DFT results

- unsupported 8-cation-layer (101) slab cleaved from ferroelectric o-Hf₀.₅Zr₀.₅O₂ (Pca21), 3 NH₃ adsorbed for every 37 Å² of each face, alternately stacked Hf and Zr planes, polar direction parallel to c: r2SCAN+rVV10 (remark: not checked against measurements; it may have no barrier to the lower form; only metastable) change from the bulk in the spacing between cation layers 7 and 8 (counted from the polarization's positive face) -3.4 %